Within r2SCAN on HSE06 geometries, Hf on Al's site next to a vacancy of N in wurtzite AlN (P63mc) (charge +1, spin 1/2, about Cs symmetry, nucleus: Al with 3 N at 1.86 to 1.89 Å, 2.98 Å from the atom with the most spin) is found to have an e²qQ/h of ²⁷Al of 13.4 MHz and a Voronoi spin population of the atom of 0.031 electrons. Within HSE, Zn on Al's site next to a vacancy of O in α-Al2O3 (R-3c) (charge 0, spin 1/2, about C1 symmetry, nucleus: Al with 5 O at 1.83 to 1.95 Å, 3.09 Å from the atom with the most spin) is found to have an e²qQ/h of ²⁷Al of 7.03 MHz, an EFG asymmetry parameter η of 0.30, a Voronoi spin population of the atom of 0.196 electrons, a spin-up minus spin-down s occupation in the atom's PAW sphere of 0.015 electrons, a p-orbital spin population in the atom's PAW sphere of 0.028 electrons and an atomic d spin population ρd (PAW sphere) of 0.011 electrons.